Calculated properties

Pt$_{5}$TiSi in I4/mmm, no. 139 by r2SCAN meta-GGA → volume per atom 15.2 A^3/atom
Cu2CdHfS4 in I-4 by r2SCAN meta-GGA → mass per unit volume 5.39 g/cm3, decomposition energy (negative if stable) 72 meV per atom, E$_{coh}$ 4.28 eV per atom
Ga$_{3}$PtNi$_{2}$ (106) surface in P2$_{1}$2$_{1}$2$_{1}$, no. 19, nonmagnetic calculation by r2SCAN meta-GGA → surface formation energy 1.48 J m-2
AuAc$_{3}$SiSe$_{7}$ in P6$_{3}$, no. 173 by r2SCAN+rVV10 → smallest vertical gap to the next band up among states near the conduction band edge 0.46 eV, m*$_{e}$ along the lightest axis 0.60 m0, effective electron mass m$_{n}$* in the direction of largest mass 0.90 m0, splitting between the spin-up and spin-down conduction band minima 0.00 eV, splitting between the lowest and next conduction bands at the conduction band minimum 0.71 eV, minimum splitting between the top two valence bands near the VBM 0.00 eV
Al$_{4}$Hg in Cmcm, no. 63 by r2SCAN meta-GGA → volume per atom 17.9 A^3/atom
Y$_{2}$SeS$_{2}$ in Immm, no. 71 by r2SCAN+rVV10 → mass per unit volume 3.91 g/cm3, decomposition energy (negative if stable) 14 meV per atom, E$_{coh}$ 5.85 eV per atom
Cu2CdSnPo4 in I-42m by r2SCAN+rVV10 → net magnetic moment μ 0.00 μB/atom
alpha-lithium metagallate by QSGW → calculated energy band gap 8.21 eV; vs observed: LiGaO2 (orthorhombic, Pna21): band gap = 5.6 eV
ThGaY$_{4}$S$_{4}$ (310) surface in I4/m, no. 87 by r2SCAN meta-GGA (remark: on (310), N next to Th, H to Ga and Th) → energy barrier for NH$_{3}$ dissociation from the molecularly adsorbed state (r²SCAN) 0.89 eV, energy of the NH$_{3}$ dissociation transition state with the r2SCAN functional -0.08 eV
Ta$_{4}$Si$_{2}$C$_{3}$ in P$\bar{3}$m1, no. 164 by r2SCAN meta-GGA → G 133 GPa, tensile modulus 339 GPa
CsScThBTe2 in P3m1 by r2SCAN meta-GGA → E$_{form}$ -0.89 eV per atom
PtK$_{2}$Te$_{2}$ in Immm, no. 71 by r2SCAN+rVV10 → calculated energy band gap 0.99 eV
V$_{2}$InLi$_{3}$O$_{8}$ in R3, no. 146 by DD-r2SCANH with spin-orbit coupling → calculated energy band gap 6.58 eV
Zr$_{4}$Ge$_{3}$ in I$\bar{4}$3d, no. 220 by r2SCAN meta-GGA → compression modulus 127 GPa
NaCo3Se3 in P63/m by r2SCAN, with faces that a learned potential relaxed and DFT didn't → E$_{form}$ of a 5 nm particle from MLFF-relaxed slabs not re-relaxed in DFT -0.369 eV per atom
TlGa$_{9}$O$_{10}$H$_{10}$F$_{20}$ ($\bar{2}$11) surface in P$\bar{1}$, no. 2 by r2SCAN meta-GGA → ionization energy 8.99 eV
Bi$_{2}$Sr$_{4}$Se in Pbam, no. 55, neutral point defect $\mathrm{V_{Se}}$ by r2SCAN meta-GGA → total magnetic moment difference (cell with one vacancy minus perfect cell) 0.00 Bohr magnetons
InAg$_{3}$F$_{6}$ in P4$_{2}$/mcm, no. 132 by r2SCAN+rVV10 → E$_{form}$ -1.80 eV per atom
LiV$_{2}$Mo$_{2}$O$_{12}$As (10$\bar{1}$) surface in P2$_{1}$/c, no. 14 by r2SCAN+rVV10 → surface formation energy 0.83 J m-2
UCo15Ga16 in Fm-3m by r2SCAN meta-GGA → volume per atom 12.4 A^3/atom
B-ditantalum pentoxide in C2/c, no. 15, point defect $\mathrm{F_{i}}$ by r2SCAN, against HSE06's band edges → E$_{C}$ − E$_{D}$ 2.81 eV, deepest defect energy level (above the VBM or below the CBM, whichever is closer) 1.88 eV, acceptor ionization energy ΔE$_{A}$ from the valence band edge 1.88 eV
TiSi$_{15}$C$_{16}$ (110) surface in I$\bar{4}$3m, no. 217 by r2SCAN meta-GGA → r2SCAN E$_{ad}$(N$_{2}$) -0.60 eV
CoMn$_{2}$Ge in Imm2, no. 44 by r2SCAN meta-GGA → mass per unit volume 7.63 g/cm3, decomposition energy (negative if stable) 92 meV per atom, E$_{coh}$ 3.89 eV per atom, DOS(E$_{F}$) 0.56 per eV per atom
LaNbO4 in Pnma by r2SCAN+rVV10 → E$_{form}$ -3.44 eV per atom